PBEsol ΔSCF on r2SCAN geometries gives an Al atom (bonded to 1 O at 1.93 Å and 7 Ti at 2.74 to 3.10 Å; 3.1 Å from the defect's centre; in the electrode's outer plane) at a Ti vacancy (in the electrode's outer plane) in a stack of amorphous HfO2 layer between (001)-oriented Ti3AlC electrodes (remark: atoms' shifts narrowly missed their lab check; one small model of the interface; the stack's own moments are left out; the frozen core made Al's shifts 12% off in test molecules) a ΔBE of Al 2p (reference: mean line inside the electrode, defect absent) of 0.32 eV, an Al 2p core-level shift in the initial-state approximation, relative to the average for atoms inside the electrode in the absence of the defect of 0.39 eV and a screening term of ΔBE(Al 2p) vs. avg. BE inside the electrode without the defect of -0.07 eV.
harmonic transition-state theory on r2SCAN+rVV10//rev-vdW-DF2 gives F atom transfer from adsorbed Al(CH3)2F to the Al-terminated Ni2Al3(10-11) surface, leaving Al(CH3)2* (remark: the same calculation in rev-vdW-DF2 missed its lab check on barriers) a log10 of the forward rate constant in s⁻¹ at 200 °C of 7.3, a log10 of the forward rate constant in s⁻¹ at 300 °C of 8.3, a log10 of the forward rate constant in s⁻¹ at 400 °C of 9.1, a log10 kb (s⁻¹ per site, unit coverages) at 300 °C of 9.2 and a log10 of the fraction of gas-phase collisions with the surface that lead to reaction at 300 °C of 0.0.
binary-encounter-Bethe (BEB) theory on G0W0 levels//ωB97X-D3(BJ) predicts that gaseous InCl2(NMe3) (name: dichloro(trimethylamine)indium) (remark: not checked against measurements) has a rate coefficient for ionization by electron impact (Maxwell–Boltzmann distribution, k_BT_e = 2 eV) of 7.3e-16 m³/s, a rate coefficient for ionization by electron impact (Maxwell–Boltzmann distribution, k_BT_e = 3 eV) of 5.4e-15 m³/s, a rate coefficient for ionization by electron impact (Maxwell–Boltzmann distribution, k_BT_e = 5 eV) of 3.3e-14 m³/s and a rate coefficient for ionization by electron impact (Maxwell–Boltzmann distribution, k_BT_e = 10 eV) of 1.6e-13 m³/s.
r2SCAN meta-GGA predicts that Si on Hf's site in HfZrO4 (space group Pc) (net spin 1 μB at charge +1 and 0 μB at charge 0) (remark: it has rearranged away from the named sites; from an extrapolated curve; such barriers missed their lab check, and real ones can be far lower) has a nonradiative electron capture barrier in the Marcus approximation, charge state +1 before capture of 1.61 eV.
r2SCAN+rVV10 gives the band of the C-H stretch of CH3 bonded to C (the lower in wavenumber of 2 such; one mode per cell) at the reacting site before the step Et* → CH2=CH2* + H* (earlier: Et is adsorbed alone) on bare molybdenum (110) substrate (1.1 nm² supercell) (remark: not checked against measurements) a surface-normal component of the infrared intensity per cell of 10 km/mol.
optB88-vdW//rev-vdW-DF2 predicts that the reaction Hf(CH3)Cp2* → HfCp2* + CH3* on Hf/N-terminated HfN(100) (remark: this method puts whole depositions too far uphill) has a reaction energy E_rxn, non-interacting separate adsorbates of -0.24 eV.
LC-ωPBE-D3(BJ)/SMD//B3LYP-D4 gives HF-induced cleavage of the Si-C bond of SiF3-CH2NH2 in water (cluster model of an as-deposited or plasma-treated low-k film) (microsolvated by 3 extra waters, 1 mol/L etchant, associative route) (remark: this method missed its lab check) a largest free energy barrier at 25 °C measured from the reactants or any preceding on- or off-pathway minimum of 119.8 kJ/mol and a log10 of the Eyring rate constant per bond (s⁻¹) at 25 °C and 1 M etchant of -8.2.
r2SCAN with half a core hole gives an O atom (neighbours Zn at 1.93 Å (which has 4 O), Zn at 2.11 Å (4 O), In at 2.18 Å (5 O), In at 2.33 Å (5 O); 2.49 Å from the defect) at an O vacancy (charge +2; the missing O was bonded to 1 In and 3 Zn; nearest metals Zn at 2.2 Å, In at 2.3 Å, Zn at 2.5 Å, Zn at 2.5 Å and Zn at 3.4 Å) in amorphous phase of In-Ga-Zn-O with 3:1:2 cation stoichiometry (remark: such values missed their lab check; a learned potential made the glass) a ΔE_onset (O K-edge XAS, relative to the same atom without the defect) of 0.21 eV and a shift of the intensity-weighted mean energy of the O K-edge absorption vs. the same atom with the defect absent of 0.04 eV.
BEEF-vdW on rescaled rev-vdW-DF2 geometries gives F(ads) on the Rh (110) facet (1.6 F atoms per nm², energetically preferred site) (remark: the same calculation in rev-vdW-DF2 missed its lab check on pure metals) a F adsorption energy, reference gaseous HF minus one-half H2, negative = exothermic of -0.20 eV.
rev-vdW-DF2 predicts that CH2CCHC* dissociation to CHCCHC* + H* on the RuAl(110) surface exposing both Al and Ru has a C–H distance in the transition state, breaking bond of 1.50 Å, a transition-state imaginary-mode wavenumber with immobile slab atoms, sign dropped of 776 cm⁻¹, a net Bader charge of the adsorbate at the transition state of -1.44 e and a ZPE(TS) − ZPE(reactant state) of -0.14 eV.
DD-PBE0 on HSE06 geometries gives a Zn(Ga)-Li(Zn) pair in monoclinic IGZO (InGaZnO4) (space group P2/m) (Ga and Zn ordered in rows, charge +1, spin 3/2, about C1 symmetry, nucleus: In with 6 O at 2.15 to 2.24 Å, 4.45 Å from the atom with the most spin) a CQ(¹¹⁵In) of 187 MHz and a Voronoi spin population of the atom of -0.001 electrons.
r2SCAN meta-GGA predicts that a F(O)-Ba(Hf) pair in monoclinic hafnium oxide (global-minimum configuration found for each charge state) (remark: not checked against measurements) has a relaxation volume at charge -3, Fermi level at the top of the valence band of 22.5 Å3, a relaxation volume for q = -3, EF at the CBM of 19.9 Å3, a slope of defect formation energy vs. (001) biaxial tensile strain, charge state -3, Fermi level at VBM of -339 meV/% and a ∂E_form/∂ε for [100] uniaxial loading with free lateral relaxation, tensile strain positive, charge -3, Fermi energy at the VBM of -177 meV/%.
r2SCAN molecular dynamics predicts that the recoil ejection of Si from the surface of reconstructed clean β-Si3N4(0001) (kick along the outward normal to the Si atom, which has 3 Si-N bonds to the surface and lies 0.66 Å below the highest atom, 1.50 nm² cell at 0 K, one trajectory after a recoil of 17.81 eV, the departing fragment being the kicked atoms with any ligands that hung on them, less any that have broken away) has a rise of the departing fragment at a time of 4.96 fs of 0.54 Å, a rise of the departing fragment at a time of 10.27 fs of 1.07 Å, a rise of the departing fragment at a time of 14.92 fs of 1.52 Å, a rise of the departing fragment at a time of 20.92 fs of 2.05 Å, a rise of the departing fragment at a time of 27.77 fs of 2.58 Å and a rise of the departing fragment at a time of 34.46 fs of 3.01 Å.
PBEsol on rescaled r2SCAN geometries gives a free-standing (110) nanofilm (thickness 0.95 nm) of cubic Sc-Al compound ScAl (space group Pm-3m) (thickness of 4 atomic planes) (remark: this method missed its lab check on elements' work functions) a work function Φ of 3.52 eV.
ωB97M-V/C-PCM//B3LYP-D4 gives the aqueous cleavage of the Si-Br bond of Si(SiH3)3-Br (a cluster model of silicon after a halogen's etch) by water (helped by H3PO4) (3 further explicit waters, etchant at 1 mol/L, associative path) (remark: this method missed its lab check; another of the molecules may react from a side branch more easily; rough, as its top isn't a saddle) a maximum Gibbs energy rise from the reactants or any minimum to a later transition state at 25 °C of 34.8 kJ/mol and a log10 of the Eyring rate constant per bond (s⁻¹) at 25 °C and 1 M etchant of 6.7.
transition-state theory on RPBE with r2SCAN+rVV10's prefactor predicts that one adsorbed Ti atom on a (110)-oriented Cu substrate compressed by 3% along both in-plane directions (remark: not checked against measurements; the adatom is metastable, as it's lower once it enters or rearranges the surface; only a scale, as the barrier is under 3 kT) has a hopping rate per path in the easiest direction at 250 °C of 1.7e+11 s⁻¹ and a hopping rate per path in the easiest direction at 400 °C of 3.1e+11 s⁻¹.